DFT results

near-interface O interstitial in the o-HfO2(100)/a-SiO2 stack, 0.1 Å into the orthorhombic HfO2 from interface 1, bonded to 4 Hf at charge +1, bonded to 3 Hf at charge -2 / HSE (remark: one site in one model; a metastable level; its depth differs with its charge; this method missed its lab check) / (-1/-2) charge transition level above the VBM of orthorhombic HfO2 1.88 eV / (-1/-2) defect level below EC of o-HfO2 4.15 eV / -1/-2 trap level above the valence band edge of amorphous SiO2 2.46 eV / energy from the -1/-2 transition level up to the amorphous SiO2 CBM 5.01 eV